Calculated properties

When the reaction 2 RuCp2(g) + 3 SiH2I2(g) → Ru2Si3(s) + 10 C2H2(g) + 3 H2(g) + 3 I2(g) is calculated with r2SCAN+rVV10//rev-vdW-DF2 (remark: this method missed its lab check, putting depositions too far uphill), the ZPE-uncorrected reaction energy (electronic energies only) is 23.19 eV, the free energy change of the reaction at 200 °C, 1 bar of each gas is 14.09 eV, the free energy change of the reaction at 300 °C, 1 bar of each gas is 12.40 eV and the free energy change of the reaction at 400 °C, 1 bar of each gas is 10.69 eV.
We ran LAK on r2SCAN geometries on an O atom (bonded to 1 In and 2 Ga; 3.00 Å from the defect) at an O vacancy holding two H (charge 0; as two H on metals; the missing O was bonded to 2 In and 1 Ga; nearest metals In at 1.8 Å, Ga at 1.8 Å, In at 2.3 Å, Ga at 3.1 Å and Ga at 3.2 Å) in amorphous InGaZnO_x (In/Ga/Zn molar ratio 1/3/2) (remark: such values missed their lab check; a learned potential made the glass) and found that its ¹⁷O quadrupolar coupling constant C_Q is 5.26 MHz.